Q: What does PET-MAD-S 1.6 (machine-learned potential) give for AgMgLa [I4/mmm] (remark: doubtful: it relaxed to a cell whose proportions differ from the given one's by over 8%)?
A: The elastic constant C44 is 20.14 GPa, the Poisson's ratio (Hill average) is 0.328, the longitudinal speed of sound in a polycrystal is 3.537 km/s, the transverse speed of sound in a polycrystal is 1.791 km/s and the elastic Debye temperature is 201.7 K.